Simulation summary

With transition-state theory on rev-vdW-DF2//r2SCAN+rVV10 (no better than guessing on published processes), we obtain for the initial uptake of tetraisopropoxohafnium after the inhibitor acetic acid (100 Pa; a full layer wherever it stays) on bare W(110) as against amorphous SiO2 with 4.1 × 10¹⁴ OH/cm² (p_precursor = 10 Pa) (remark: this method missed its lab check on sticking probabilities; first steps on ideal surfaces, not a film's selectivity; one patch of a glass that a learned potential made; the slab has a lower form; this approach missed its lab check on selectivity; uptake on SiO2 is rough; uptake on W(110) is rough) a log10 of the uptake rate on W(110) over that on SiO2 (150 °C) of -49.6.